{"compound": "an O vacancy with added Se near the interface of amorphous Al2O3 on amorphous InGaZnO4", "system": "0.2 Å into the amorphous InGaZnO4 from interface 1", "method": "HSE06", "remark": "one site in one model; the glass itself may hold the carrier; its depth differs with its charge; this method missed its lab check", "transition level above valence band of amorphous InGaZnO4 (+2/0) [eV]": 2.32}
{"compound": "C substituting for O, with H added, near the a-SiO2/a-InGaZnO4 interface", "system": "1.7 Å into the a-InGaZnO4 from interface 1", "method": "TASK", "remark": "one site in one model; a metastable level in HSE06; the passivant doesn't stay bonded at the defect; a nearby site is lower; a lower state of another sort isn't counted; includes a wider rearrangement of the stack; an unsure charge correction; its depth differs with its charge; the same calculation in HSE06 missed its lab check", "transition level above valence band of amorphous InGaZnO4 (+7/+5) [eV]": 1.66}
{"compound": "C substituting for O, with H added, near the a-HfO2/a-InGaZnO4 interface", "system": "3.7 Å into the a-InGaZnO4 from interface 2", "method": "HSE06", "remark": "one site in one model; a metastable level; the glass itself may hold the carrier; includes a wider rearrangement of the stack; this method missed its lab check", "transition level above valence band of amorphous InGaZnO4 (+4/+3) [eV]": 1.66}